First-principles data

orthorhombic Bi₃GaS₆ [Cmc2₁], iron atom occupying a gallium lattice site; r2SCAN+rVV10 with HSE06 band edges (remark: further charges may be stable); zero phonon line (hole capture at charge -1): 1.60 eV; relaxation energy (hole capture at charge -1): 0.26 eV; mean phonon energy (hole capture at charge -1): 25 meV; lower bound on the Huang Rhys factor (hole capture at charge -1): 10.3; classical barrier to nonradiative capture (hole capture at charge -1): 1.73 eV; emission peak if radiative (hole capture at charge -1): 1.34 eV